Computed values

Within PBE+D3, tetragonal ordered CdSe0.25Te0.75 [No. 121] is found to have a hole conductivity effective mass (directional harmonic mean) of 0.141 m_0.
Within PBEsol, YPaO4 [I41/amd] (+3% biaxial strain in the (001) plane) is found to have a hole conductivity effective mass (directional harmonic mean) of 1.094 m_0, a strain energy Es of 29.73 meV per atom and a mean in-plane stress (negative in compression) of 12.07 GPa.
Pb2SnTiS6 [Amm2] was studied in r2SCAN (remark: doubtful), where its hole conductivity effective mass (directional harmonic mean) equals 1.469 m_0.
Within PBEsol+U, tetragonal HfZrGe2O8 [No. 82] (remark: doubtful) is found to have a hole conductivity effective mass (directional harmonic mean) of 1.447 m_0.
CSi3O8 [P3m1] was studied in RPBE, where its hole conductivity effective mass (directional harmonic mean) equals 1.335 m_0.
Within PBEsol, trigonal InBN2 [No. 156] is found to have a hole conductivity effective mass (directional harmonic mean) of 0.282 m_0.
Within PBEsol, tetragonal YGe2NbO8 [No. 82] (-1% strain applied along the [100] axis) (remark: doubtful) is found to have a hole conductivity effective mass (directional harmonic mean) of 1.431 m_0.
monoclinic InGaAl2O6 [No. 8] ((010) in-plane biaxial strain of -3%) was studied in LDA, where its hole conductivity effective mass (directional harmonic mean) equals 2.401 m_0.
Within PBEsol, MgHgHF3 [Cmcm] is found to have a hole conductivity effective mass (directional harmonic mean) of 2.006 m_0.
Within PBE, rhombohedral CuBiF4 [No. 166] (at 7.5 GPa) (remark: doubtful) is found to have a hole conductivity effective mass (directional harmonic mean) of 5.708 m_0.
Within r2SCAN+D3(BJ), MgCdZn2O4 [Pm] (+4.5% shear strain between [100] and [010]) is found to have a hole conductivity effective mass (directional harmonic mean) of 0.714 m_0.
rhombohedral Sn3SSe5 [No. 146] ((0001) in-plane biaxial strain of -1.5%) was studied in PBE+D3, where its hole conductivity effective mass (directional harmonic mean) equals 0.467 m_0, its strain energy Es equals 4.232 meV per atom and its mean in-plane stress (negative in compression) equals -1.757 GPa.